Simulation summary

HSE06 + spin-orbit coupling predicts that CdS0.5Se0.5/InAs on CdS0.625Te0.375(110) (remark: this method failed a lab check: barrier for electrons) has an electron barrier from the first layer into the second of -0.294 eV.